We ran LAK on r²SCAN geometries on a-InGaZnO (In:Ga:Zn = 1:1:4) (without defects) (remark: such values missed their lab check, which had only other elements; a learned potential made the glass) and found that its ¹¹⁵In ⟨abs(C_Q)⟩ (mean over 6 quenched cells) is 199 MHz, its smallest site-averaged ¹¹⁵In C_Q magnitude among 6 quenched models is 171 MHz, its mean absolute ¹¹⁵In quadrupolar coupling constant C_Q (maximum of 6 quenched samples) is 233 MHz and its 1σ configurational spread of the mean ¹¹⁵In quadrupole coupling magnitude C_Q among 6 quenched configurations is 22 MHz.

We ran r²SCAN with semicore states on the 24 In atoms in amorphous indium gallium oxide with an atomic In:Ga ratio of 1:2 (quenched structure 6, no defects) (remark: such values missed their lab check, which had only other elements; a learned potential made the glass) and found that its average magnitude of the ¹¹⁵In quadrupole coupling constant C_Q over all In atoms is 227 MHz, its mean abs(C_Q) of ¹¹⁵In (9 sites, In–O CN = 5) is 276 MHz and its mean abs(C_Q) of ¹¹⁵In (14 sites, In–O CN = 6) is 208 MHz.

We ran LAK on r²SCAN geometries on the 18 In atoms in amorphous indium zinc oxide with an atomic In:Zn ratio of 1:3 (quenched structure 6, no defects) (remark: such values missed their lab check, which had only other elements; a learned potential made the glass) and found that its average magnitude of the ¹¹⁵In quadrupole coupling constant C_Q over all In atoms is 183 MHz, its mean abs(C_Q) of ¹¹⁵In (9 sites, In–O CN = 5) is 157 MHz and its mean abs(C_Q) of ¹¹⁵In (8 sites, In–O CN = 6) is 200 MHz.

When the 36 In atoms in a-InGaZnO (In:Ga:Zn = 3:2:1) (quenched structure 5, no defects) is calculated with r²SCAN with semicore states (remark: such values missed their lab check, which had only other elements; a learned potential made the glass), the average magnitude of the ¹¹⁵In quadrupole coupling constant C_Q over all In atoms is 236 MHz, the mean abs(C_Q) of ¹¹⁵In (3 sites, In–O CN = 4) is 281 MHz, the mean abs(C_Q) of ¹¹⁵In (7 sites, In–O CN = 5) is 288 MHz and the mean abs(C_Q) of ¹¹⁵In (26 sites, In–O CN = 6) is 217 MHz.